MnP-type ZrTe, (100) face, film 3.7 angstroms in thickness; PBE; WF 4.35 eV
HfNb5N6 [P-6m2], C substituting for N (site 2 of 3), 5.56% C; PBEsol; a-axis lattice constant 2.985 Å; lattice constant c 16.47 Å; average distance from the dopant site to its 6 nearest neighbors 2.197 Å; per-atom volume change ΔV/V_0 0.303 %
Cs4TeSe5 [Cm]; PBE; mass per unit volume 4.252 g/cc; mean nearest-neighbour (NN) spacing 2.961 Å; a-axis lattice constant 11.84 Å; b lattice parameter 8.176 Å; lattice constant c 8.504 Å; β angle of the conventional unit cell 91.28 degrees
W2MoS5Se [Cm], sheet, 2 layers; r²SCAN+D3(BJ); cleavage energy E_cl 0.47 J m-2
orthorhombic Hf₂ZrCN₂ [Imm2, no. 44]; r2SCAN; DOS within ~0.4 eV of E_F 0.238 states/eV per atom
rhombohedral ordered Si₀.₅Ge₀.₅ [R3̄m, no. 166], (112̄0) face, hydrogen-terminated film, 5.9 Å thick; HSE06@PBE; valence band maximum below the vacuum level 5.09 eV
monoclinic ordered AgMg₂GaSe₃.₅S₀.₅ [Pm, no. 6]; PET-MAD-S 1.6 (machine-learned potential); bulk elastic modulus 51 GPa
tetragonal CrNbO₄ [I4₁md, no. 109], (110) face, film 9.4 angstroms in thickness; PBE; electron affinity (EA) 5.21 eV
monoclinic In₆TeSSe₄ [Cm, no. 8], freestanding sheet, 2 ML; PBE+D3(BJ); cleavage energy E_cl 0.31 J m-2
SnGe7Se5TeS2 [Pm]; rev-vdW-DF2; direction-averaged hole mass m_h (harmonic mean) 0.477 m_e; alloy formation enthalpy from the Pm parent compounds SnGe₇Se₅Te₃ and SnGe₇Se₅S₃ 1.582 meV/atom
Bi4O4Cl3Br [Amm2], sheet, 2 layers; PBE+D3(BJ); mean nearest-neighbour (NN) spacing 2.578 Å; z_max − z_min of the atomic positions 13.18 Å; average interlayer distance d 7.646 Å
PdAs2 [Pa-3], (001) surface, 12.2 Å film; r2SCAN (remark: doubtful: it includes the strain energy of another functional's geometry); surface energy γ 0.84 J m-2